Simulation summary

- Ga2PAs (P3m1), on the lattice of In2PAs: PET-OMAD-S (machine-learned potential) G<sub>VRH</sub> 30.14 GPa, VRH Young's modulus 63.22 GPa, C<sub>11</sub> 64.46 GPa, C<sub>12</sub> 4.68 GPa, C<sub>13</sub> 0.14 GPa, C<sub>33</sub> 71.41 GPa
- Li<sub>7</sub>HfO<sub>6</sub> (R3): SevenNet-0 (machine-learned potential) G<sub>VRH</sub> 41.70 GPa, VRH Young's modulus 105.9 GPa, C<sub>11</sub> 125.2 GPa, C<sub>12</sub> 47.95 GPa, C<sub>13</sub> 53.63 GPa, C<sub>33</sub> 128.4 GPa